Calculated properties

crystal; symmetry; theory; remark; result
AgAlFr2I6; Fm-3m; r2SCAN+rVV10; -; "shortest Al–I distance 2.78 Å; shortest Ag–I distance 3.01 Å; shortest Fr–I distance 4.10 Å"
GaMn6ScSn5; P-6m2; DFT (r2SCAN); -; "number of 3d electrons per scandium atom in filled states 1.9; normalized first moment of the occupied Sc 3d projected density of states about EF -1.80 eV; number of 3d electrons per manganese atom in filled states 5.7; normalized first moment of the occupied Mn 3d projected density of states about EF -2.74 eV; number of 4s electrons per gallium atom in filled states 1.3; normalized first moment of the occupied Ga 4s projected density of states about EF -6.76 eV"
Ga4Ir3Pt; P4/mmm; DFT (r2SCAN); -; volume 14 Å³ per atom
Mg4Pd3Pt2; P-3m1; DFT (r2SCAN); -; formation energy per atom -0.7 eV/atom
FeLa2Si2; C2/m; hybrid DFT (HSE06); -; calculated energy band gap 0.0 eV
BaZnTiF7; P21/c; r2SCAN+U; -; "number of 5p electrons per barium atom in filled states 6.0; occupied Ba 5p band centre relative to the VBM -12.39 eV; number of 3d electrons per zinc atom in filled states 10; occupied Zn 3d band centre relative to the VBM -5.88 eV; number of 3d electrons per titanium atom in filled states 1.9; occupied Ti 3d band centre relative to the VBM -3.53 eV"
Fe4PtW; F-43m; DFT (r2SCAN); -; volume 13 Å³ per atom
CaCuGa4; Cmcm; DFT (r2SCAN); -; "CIE L* 88; a* (CIELAB colour) 0.00; CIE b* 3; C*ab 3"
C14H9F3N4O; P-1; hybrid DFT (HSE06); -; calculated energy band gap 3.4 eV
NiUZn; P-62m; DFT (r2SCAN); -; unsigned on-site spin magnetic moment (U, w/ SOC) 1.68 μB
InSe6Ti3; P-3m1; r2SCAN+rVV10; -; N(EF) 0.37 per eV per atom
La8RhAg2; C2/m; DFT (r2SCAN); -; "number of 5d electrons per lanthanum atom in filled states 2.3; normalized first moment of the occupied La 5d projected density of states about EF -1.22 eV; number of 4f electrons per lanthanum atom in filled states 0.1; normalized first moment of the occupied La 4f projected density of states about EF -1.18 eV; number of 4d electrons per rhodium atom in filled states 8.3; normalized first moment of the occupied Rh 4d projected density of states about EF -2.75 eV"
In7Rh5; I4mm; DFT (r2SCAN); -; ρ × λ (worst axis) 30.2 ×10⁻¹⁶ Ω m²
Rb3HoTm2O6; C2/m; hybrid DFT (HSE06); 4f levels left out; calculated smallest direct gap 5.24 eV
Au2CaGe; Pnma; DFT (r2SCAN); -; "average Bader charge of Ca 1.44 e; average Bader charge of Au -0.73 e; average Bader charge of Ge 0.03 e"
HfNiSi; P63mc; DFT (r2SCAN); -; "shortest Ni–Si distance 2.38 Å; shortest Hf–Ni distance 2.57 Å"